First-principles data

Formula, Space group, Case, Method, Transverse strain perpendicular to the loading direction and to [2-1-10] at 1% tensile strain [%], Transverse strain perpendicular to the loading direction and to [2-1-10] at 2.5% tensile strain [%], Transverse strain perpendicular to the loading direction and to [2-1-10] at 5% tensile strain [%], Transverse strain perpendicular to the loading direction and to [2-1-10] at 7.5% tensile strain [%], Transverse strain perpendicular to the loading direction and to [2-1-10] at 8.8% tensile strain [%], Transverse strain perpendicular to the loading direction and to [2-1-10] at 10% tensile strain [%]
Ru, P63/mmc, "ordered alloy with Pt on 1 of 16 Ru sites, neutral Ru15Pt cell of symmetry P-6m2, in tension along [0001], other stresses relaxed", r2SCAN, -0.2, -0.5, -1.0, -1.4, -1.6, -1.8